DFT results

At the DFT-PBEsol level, the L12 Ni₃Fe (111) surface (space group Pm3̄m) (slab thickness = 8.1 Å) shows a near-Fermi-level density of states (DOS, window half-width ≈ 0.2 eV) of 0.850 states/eV per atom and a maximum spin magnetic moment on a single atom of 2.900 μ_B. At the DFT-PBE level, the TiZrN₂ (110) surface (space group P4/mmm) (slab thickness = 6.7 Å) shows a near-Fermi-level density of states (DOS, window half-width ≈ 0.2 eV) of 0.442 states/eV per atom. According to DFT-PBE, a (001) slab of tantalum monocarbide (~13 Å thick) has a near-Fermi-level density of states (DOS, window half-width ≈ 0.2 eV) of 0.277 states/eV per atom. At the r2SCAN+rVV10 level, the (010) surface of HfCoNiSi2 (space group C2/m) (7.4 Å film) shows a near-Fermi-level density of states (DOS, window half-width ≈ 0.2 eV) of 0.837 states/eV per atom. According to DFT-PBE, the (001) surface of RuNi2Si6 (space group Immm) (11.7 Å film) has a near-Fermi-level density of states (DOS, window half-width ≈ 0.2 eV) of 0.422 states/eV per atom. According to DFT-PBEsol, the Cu₂BaAs₂ (101) surface (space group I4/mmm) (slab thickness = 11.8 Å) has a near-Fermi-level density of states (DOS, window half-width ≈ 0.2 eV) of 0.445 states/eV per atom. According to DFT (r2SCAN), the (11-20) surface of RuPt (space group P-6m2) (6.8 Å film) has a near-Fermi-level density of states (DOS, window half-width ≈ 0.2 eV) of 1.427 states/eV per atom. According to DFT-PBE, the (100) surface of IrO2 (space group P42/mnm) (13.5 Å film) has a near-Fermi-level density of states (DOS, window half-width ≈ 0.2 eV) of 0.702 states/eV per atom. At the revPBE level, TiWO₄ (space group Imm2) shows a near-Fermi-level density of states (DOS, window half-width ≈ 0.2 eV) of 0.292 states/eV per atom. According to DFT-PBE, the (0001) surface of C40 NbSi2 (space group P6222) (4.4 Å film) has a near-Fermi-level density of states (DOS, window half-width ≈ 0.2 eV) of 0.616 states/eV per atom. At the DFT-PBEsol level, the (100) surface of Fe4Ni (space group C2/m) (17.2 Å film) shows a near-Fermi-level density of states (DOS, window half-width ≈ 0.2 eV) of 1.129 states/eV per atom, a spin polarization around the Fermi energy of -32.28 % and a maximum spin magnetic moment on a single atom of 2.740 μ_B. According to DFT-PBE, the Fe₂AsI (112̄0) surface (space group P6̄m2) (slab thickness = 7.5 Å) has a near-Fermi-level density of states (DOS, window half-width ≈ 0.2 eV) of 0.973 states/eV per atom, a spin polarization around the Fermi energy of -38.19 % and a maximum spin magnetic moment on a single atom of 2.440 μ_B. At the DFT-PBEsol level, the Ta₂HfSi₆ (001) surface (space group C222) (slab thickness = 13.3 Å) shows a near-Fermi-level density of states (DOS, window half-width ≈ 0.2 eV) of 0.505 states/eV per atom. According to DFT-PBEsol, NbSiC₂ (space group R3m) has a near-Fermi-level density of states (DOS, window half-width ≈ 0.2 eV) of 0.467 states/eV per atom and a Fermi-surface average of v_F of 3.322 10⁵ m/s. According to DFT (r2SCAN), Bi₂Ca (space group Cmcm) has a near-Fermi-level density of states (DOS, window half-width ≈ 0.2 eV) of 0.340 states/eV per atom. At the DFT (r2SCAN) level, the molybdenum (001) surface (slab thickness = 9.4 Å) shows a near-Fermi-level density of states (DOS, window half-width ≈ 0.2 eV) of 0.957 states/eV per atom. According to DFT-PBE, the (010) surface of Si2C (space group C2221) (7.3 Å film) (remark: doubtful: the cells may differ in a second way, such as a distortion that only some of them made, so their differences needn't come from the stated change) has a near-Fermi-level density of states (DOS, window half-width ≈ 0.2 eV) of 0.226 states/eV per atom. According to DFT-PBE, the (0001) surface of Mg3Sn (space group P63/mmc) (10.3 Å film) has a near-Fermi-level density of states (DOS, window half-width ≈ 0.2 eV) of 0.358 states/eV per atom. At the DFT-PBE level, the AuNi₂Ir (110) surface (space group Pmmm) (slab thickness = 6.5 Å) shows a near-Fermi-level density of states (DOS, window half-width ≈ 0.2 eV) of 1.535 states/eV per atom, a spin polarization around the Fermi energy of -22.61 % and a maximum spin magnetic moment on a single atom of 0.719 μ_B. At the DFT-PBE level, bunsenite (nickel monoxide) (remark: not the ground state; doubtful) shows a near-Fermi-level density of states (DOS, window half-width ≈ 0.2 eV) of 0.563 states/eV per atom and a spin polarization around the Fermi energy of 8.50 %. At the DFT-PBEsol level, the (100) surface of TiSiGe (space group C2/m) (6.9 Å film) shows a near-Fermi-level density of states (DOS, window half-width ≈ 0.2 eV) of 0.516 states/eV per atom. At the DFT-PBEsol level, the NiCoFe (100) surface (space group I4mm) (slab thickness = 6.1 Å) shows a near-Fermi-level density of states (DOS, window half-width ≈ 0.2 eV) of 1.026 states/eV per atom, a spin polarization around the Fermi energy of -66.93 % and a maximum spin magnetic moment on a single atom of 2.841 μ_B. According to vdW-DF-C09, NiSi (space group Pmmn) has a near-Fermi-level density of states (DOS, window half-width ≈ 0.2 eV) of 0.273 states/eV per atom and a Fermi-surface average of v_F of 5.890 10⁵ m/s. At the DFT-PBEsol level, the Re₂SiGe (100) surface (space group P2₁) (slab thickness = 14.5 Å) shows a near-Fermi-level density of states (DOS, window half-width ≈ 0.2 eV) of 0.667 states/eV per atom. At the r2SCAN+SOC level, the hexagonal close-packed lutetium (0001) surface (slab thickness = 10.7 Å) shows a near-Fermi-level density of states (DOS, window half-width ≈ 0.2 eV) of 2.087 states/eV per atom. According to AM05, the NiW (110) surface (space group P4/mmm) (slab thickness = 7.5 Å) has a near-Fermi-level density of states (DOS, window half-width ≈ 0.2 eV) of 0.934 states/eV per atom. According to DFT-PBEsol, the Nb₂LiO₅ (010) surface (space group Pmmn) (slab thickness = 18.2 Å) has a near-Fermi-level density of states (DOS, window half-width ≈ 0.2 eV) of 0.159 states/eV per atom. At the r2SCAN+rVV10 level, the (110) surface of BaSi2 (space group I41/amd) (8.3 Å film) shows a near-Fermi-level density of states (DOS, window half-width ≈ 0.2 eV) of 0.494 states/eV per atom. According to RPBE, the (111) surface of fluorite-type CoSi2 (space group Fm-3m) (9.2 Å film) has a near-Fermi-level density of states (DOS, window half-width ≈ 0.2 eV) of 0.697 states/eV per atom. According to RPBE, the (110) surface of Ti2TaAl3 (space group Pmmm) (6.9 Å film) has a near-Fermi-level density of states (DOS, window half-width ≈ 0.2 eV) of 0.989 states/eV per atom. At the DFT-PBEsol level, titanium aluminide (space group P6̄m2) shows a near-Fermi-level density of states (DOS, window half-width ≈ 0.2 eV) of 1.254 states/eV per atom and a Fermi-surface average of v_F of 2.959 10⁵ m/s. According to DFT-PBE, a (111) slab of AuAg₃ (ca. 7 Å thick, outermost silver exchanged for cadmium) has a near-Fermi-level density of states (DOS, window half-width ≈ 0.2 eV) of 0.325 states/eV per atom.